Within RPBE on r2SCAN geometries, Sb_Ni in a-Ni50Ta50 (arithmetic mean over sites) (remark: the same calculation in r2SCAN missed its lab check; a learned potential made the glass; some hops end in hardly any well; only 2 sites gave a value; sites were chosen for an easy hop of the host's atom) is found to have an Ea(vacancy hop) − Ea(Ni self-hop), from barrier difference minus vacancy binding of -0.54 eV.